Simulation summary

Within r2SCAN, an In atom (bonded to 6 O; 3.94 Å from the defect) at an O vacancy (charge +2; the missing O was bonded to 1 In, 1 Ga and 1 Zn; nearest metals Zn at 2.0 Å, In at 2.3 Å, Ga at 2.5 Å, Zn at 3.1 Å and In at 3.3 Å) in melt-quenched amorphous InGaZnO4 (quench rate 270 K/ps) (remark: not checked against measurements; a learned potential made the glass; without the cell's charged background, about 0.2 eV higher per unit of positive charge; with the core hole its sign may differ) is found to have an initial-state ΔBE(In 1s) vs. the In mean in the defect-free film of 0.15 eV and an In 1s binding energy shift in the initial-state approximation, relative to the same atom without the defect of 0.05 eV.